First-principles data

Calculations on a Ga atom (bonded to 4 O; 3.87 Å from the defect) at an O vacancy (charge +2; the missing O was bonded to 1 Ga and 2 Zn; nearest metals Zn at 1.9 Å, Ga at 2.2 Å, Zn at 2.6 Å, Ga at 3.2 Å and Ga at 3.9 Å) in a-Ga-Zn-O (cation ratio Ga:Zn = 1:2) with r²SCAN (remark: such values missed their lab check; a learned potential made the glass; includes a lasting rearrangement of the glass; the sign means little, as η is near 1) yield a quadrupole coupling C_Q of ⁷¹Ga of 18.0 MHz and a field-gradient asymmetry η of 0.93.

Calculations on a Ga atom (bonded to 5 O at 1.88 to 1.94 Å) in a-In-Ga-O (cation ratio In:Ga = 1:2) (defect-free, melt-quenched sample 4) with r²SCAN (remark: such values missed their lab check; a learned potential made the glass) yield a quadrupole coupling C_Q of ⁷¹Ga of 9.2 MHz and a field-gradient asymmetry η of 0.14.

Calculations on a Ga atom (bonded to 5 O at 1.90 to 1.93 Å) in a-In-Ga-O (cation ratio In:Ga = 1:5) (defect-free, melt-quenched sample 4) with r²SCAN (remark: such values missed their lab check; a learned potential made the glass) yield a quadrupole coupling C_Q of ⁷¹Ga of 20.1 MHz and a field-gradient asymmetry η of 0.42.

With HSE06 on r2SCAN geometries, we obtain for a Ga atom (bonded to 5 O; 3.43 Å from the defect) at interstitial H (charge +1; as a hydroxyl; nearest metals Zn at 2.4 Å, Zn at 2.4 Å, Zn at 2.5 Å, In at 2.8 Å and Ga at 2.8 Å) in amorphous multicomponent oxide with In, Ga and Zn cations in a mole ratio of 1:3:6 (remark: such values missed their lab check; a learned potential made the glass; includes a lasting rearrangement of the glass) a quadrupole coupling C_Q of ⁷¹Ga of 8.7 MHz.

With HSE06 on r2SCAN geometries, we obtain for a Ga atom (bonded to 4 O; 3.34 Å from the defect) (the lower in coupling of 2 such) at an O vacancy (charge 0; the missing O was bonded to 3 Ga; nearest metals Ga at 1.4 Å, Ga at 1.5 Å, Ga at 2.3 Å, Ga at 3.3 Å and Ga at 3.3 Å) in amorphous Ga2O3 (remark: such values missed their lab check; a learned potential made the glass) a quadrupole coupling C_Q of ⁷¹Ga of -7.5 MHz.

With HSE06 on r2SCAN geometries, we obtain for a Ga atom (bonded to 4 O; 3.49 Å from the defect) at an O vacancy holding one H (charge -1; as H on metal; the missing O was bonded to 2 Ga and 2 Zn; nearest metals Ga at 1.8 Å, Zn at 2.1 Å, Zn at 2.1 Å, Ga at 2.4 Å and Ga at 3.3 Å) in amorphous Ga-Zn oxide (Ga:Zn = 2:1) (remark: such values missed their lab check; a learned potential made the glass; metals trap two of the electrons; includes a lasting rearrangement of the glass) a quadrupole coupling C_Q of ⁷¹Ga of -19.3 MHz.

With HSE06 on r2SCAN geometries, we obtain for a Ga atom (bonded to 5 O; 3.95 Å from the defect) at an O vacancy holding two H (charge +2; as one H on metal and a hydroxyl; the missing O was bonded to 3 Ga and 1 Zn; nearest metals Ga at 1.8 Å, Ga at 2.0 Å, Ga at 2.4 Å, Zn at 2.7 Å and Ga at 3.5 Å) in amorphous multicomponent oxide with In, Ga and Zn cations in a mole ratio of 1:4:1 (remark: such values missed their lab check; a learned potential made the glass) a quadrupole coupling C_Q of ⁷¹Ga of 17.6 MHz.

With HSE06 on r2SCAN geometries, we obtain for a Ga atom (bonded to 4 O; 3.61 Å from the defect) at an O vacancy (charge +2; the missing O was bonded to 4 Ga; nearest metals Ga at 2.0 Å, Ga at 2.1 Å, Ga at 2.3 Å, Ga at 2.4 Å and Ga at 3.6 Å) in a-Ga-Zn-O (cation ratio Ga:Zn = 5:1) (remark: such values missed their lab check; a learned potential made the glass; the sign means little, as η is near 1) a quadrupole coupling C_Q of ⁷¹Ga of -19.6 MHz.

With LAK on r2SCAN geometries, we obtain for a Ga atom (bonded to 4 O; 3.89 Å from the defect) at interstitial H (charge -1; as H on metal; nearest metals In at 1.8 Å, In at 2.1 Å, In at 3.1 Å, Ga at 3.3 Å and Ga at 3.3 Å) in amorphous In-Ga oxide (In:Ga = 1:1) (remark: such values missed their lab check; a learned potential made the glass; usually not the lowest form at this charge; includes a lasting rearrangement of the glass; the sign means little, as η is near 1) a quadrupole coupling C_Q of ⁷¹Ga of 16.4 MHz.

With r²SCAN, we obtain for a Ga atom (with a share of the trapped electrons; neighbours O at 1.91, 1.92 and 2.09 Å; nearest metal In at 2.82 Å; 2.26 Å from the defect) at an O vacancy holding one H (charge -1; as H on metal; the missing O was bonded to 1 In, 1 Ga and 1 Zn; nearest metals In at 1.8 Å, Zn at 2.1 Å, Ga at 2.3 Å, In at 3.2 Å and In at 3.3 Å) in amorphous In-Ga-Zn oxide (In:Ga:Zn = 2:3:1) (remark: such values missed their lab check; a learned potential made the glass; it may ionize in a larger cell; metals trap two of the electrons, and in HSE06 such forms are almost never as stable as charge +1; includes a lasting rearrangement of the glass) a quadrupole coupling C_Q of ⁷¹Ga of -28.3 MHz and a field-gradient asymmetry η of 0.79.

With LAK on r2SCAN geometries, we obtain for a Ga atom (bonded to 5 O; 3.34 Å from the defect) at interstitial H (charge -1; as H on metal; nearest metals In at 1.9 Å, In at 1.9 Å, Ga at 2.6 Å, In at 3.2 Å and Ga at 3.3 Å) in a-In-Ga-O (cation ratio In:Ga = 2:1) (remark: such values missed their lab check; a learned potential made the glass; usually not the lowest form at this charge; includes a lasting rearrangement of the glass) a quadrupole coupling C_Q of ⁷¹Ga of -23.6 MHz.

Calculations on a Ga atom (bonded to 4 O; 3.26 Å from the defect) at an O vacancy holding one H (charge +1; as H on metal; the missing O was bonded to 2 In and 2 Zn; nearest metals Zn at 1.9 Å, Zn at 2.0 Å, In at 2.2 Å, In at 2.4 Å and Ga at 3.3 Å) in amorphous In-Ga-Zn oxide (In:Ga:Zn = 5:1:3) with HSE06 on r2SCAN geometries (remark: such values missed their lab check; a learned potential made the glass; the sign means little, as η is near 1) yield a quadrupole coupling C_Q of ⁷¹Ga of 22.1 MHz.

Calculations on a Ga atom (bonded to 4 O; 3.72 Å from the defect) at interstitial H (charge -1; as H on metal; nearest metals In at 1.8 Å, In at 2.2 Å, Zn at 2.8 Å, In at 3.2 Å and Ga at 3.4 Å) in amorphous In-Ga-Zn oxide (In:Ga:Zn = 3:2:1) with LAK on r2SCAN geometries (remark: such values missed their lab check; a learned potential made the glass; usually not the lowest form at this charge) yield a quadrupole coupling C_Q of ⁷¹Ga of 14.0 MHz.

Calculations on a Ga atom (bonded to 4 O; 3.29 Å from the defect) at an O vacancy with one H 2.2 Å away (charge -1; as H on metal; the missing O was bonded to 2 In and 2 Ga; the metals nearest to the vacant site are In at 1.5 Å, Zn at 1.7 Å, In at 2.3 Å, Ga at 2.8 Å and Ga at 3.7 Å) in amorphous multicomponent oxide with In, Ga and Zn cations in a mole ratio of 4:2:3 with LAK on r2SCAN geometries (remark: such values missed their lab check; a learned potential made the glass; metals trap two of the electrons, and in HSE06 such forms are almost never as stable as charge +1) yield a quadrupole coupling C_Q of ⁷¹Ga of -5.7 MHz.

With r²SCAN, we obtain for a Ga atom (bonded to 4 O; to 5 O without the defect; 1.97 Å from the defect) at an O vacancy (charge +2; the missing O was bonded to 2 Ga and 1 Zn; nearest metals Ga at 1.6 Å, Ga at 2.0 Å, Zn at 2.0 Å, Zn at 3.0 Å and Zn at 3.4 Å) in a-Ga-Zn-O (cation ratio Ga:Zn = 1:1) (remark: such values missed their lab check; a learned potential made the glass; includes a lasting rearrangement of the glass) a quadrupole coupling C_Q of ⁷¹Ga of -13.2 MHz and a field-gradient asymmetry η of 0.73.

Calculations on a Ga atom (bonded to 4 O at 1.83 to 1.89 Å) in amorphous Ga-Zn oxide (Ga:Zn = 1:5) (defect-free, quenched sample 3) with HSE06 on r2SCAN geometries (remark: such values missed their lab check; a learned potential made the glass) yield a quadrupole coupling C_Q of ⁷¹Ga of -13.3 MHz.